r²SCAN+rVV10 predicts that F₂/a-SiO₂ with 4.1 surface Si-CH₃ groups per nm² (coverage 0.69 per nm², reacted: split into F (on Si) and CH3F (with CH3 from the surface, unbound), 1 F-F bond opened) (remark: not checked against measurements; one small patch, and a learned potential made the glass; other products may be lower) has a reactive adsorption energy E_ads vs. gas-phase adsorbate (more negative = stronger binding) of -6.45 eV. HSE06-D3//r²SCAN+rVV10 predicts that F₂ adsorbed on silicon (100)-(2×1) with one NH₂ and one H on every dimer, the NH₂ groups lined up on the same side of the row (coverage 0.85 per nm², reacted: split into 2 × F (on Si), 1 F-F bond opened) (remark: not checked against measurements) has a reactive adsorption energy E_ads vs. gas-phase adsorbate (more negative = stronger binding) of -8.08 eV. ωB97M-V//r²SCAN+rVV10 predicts that hydroxylated monoclinic HfO₂(001) (7.6 bridging OH per nm²) with adsorbed HBr (coverage 0.95 per nm², reacted: split into Br (on Hf) and H (on O), 1 Br-H bond opened) (remark: not checked against measurements; other products may be lower) has a reactive adsorption energy E_ads vs. gas-phase adsorbate (more negative = stronger binding) of -1.77 eV.